First-principles data

Calculations on a thin (100)-oriented layer of Pt8Ti (ca. 8 Å thick, outermost platinum exchanged for palladium) with DFT-HSE06 yield a computed bandgap of 0.00 eV. With PBEsol+SOC, we obtain for Sc6Fe3Zn3B2C (space group C2/m) a computed bandgap of 0.00 eV. With DFT-PBEsol, we obtain for Ag2Au5Cu (space group I4/mmm) a computed bandgap of 0.00 eV. With DFT-r2SCAN, we obtain for the (100) surface of PtSi2 (space group Pnnm) (film 11.3 angstroms in thickness) a computed bandgap of 0.00 eV. Calculations on the (110) surface of Ta5Rh4Pt (space group P4/mmm) (4.0 Å film) with DFT (LDA) yield a computed bandgap of 0.00 eV. With DFT-HSE06, we obtain for the (110) surface of AgAlCoTi (space group P4mm) (film 16.1 angstroms in thickness) a computed bandgap of 0.00 eV. With DFT (LDA), we obtain for a thin (100)-oriented layer of Ba6CaMg (film thickness ca. 10 Å, Miller indices {110} referred to the underlying tetragonal lattice) a computed bandgap of 0.00 eV. With DFT-r2SCAN, we obtain for CaSnZn (space group Pnma) a computed bandgap of 0.00 eV. Calculations on AgAl2Au3Hg2Sc8 (space group Cm) with DFT-r2SCAN yield a computed bandgap of 0.00 eV. Calculations on Au4Cu4In (space group I4/m) with DFT-HSE06 yield a computed bandgap of 0.00 eV. With DFT-HSE06, we obtain for the (110) surface of Fr2PdH6 (space group Fm-3m) (12.8 Å film) a computed bandgap of 4.33 eV. With DFT-r2SCAN, we obtain for C5Nb4 (space group I4/m) a computed bandgap of 0.00 eV. Calculations on AuCu3In8 (space group P422) with DFT-r2SCAN yield a computed bandgap of 0.00 eV. With PBEsol+DMFT, we obtain for the (110) surface of Mn2SbTi (space group Fm-3m) (film 4.2 angstroms in thickness) a computed bandgap of 0.00 eV. With DD-r2SCANH, we obtain for In2O4Pb (space group Fd-3m) a computed bandgap of 3.56 eV. With DFT-r2SCAN, we obtain for CoCu2Pt2 (space group R-3m) a computed bandgap of 0.00 eV.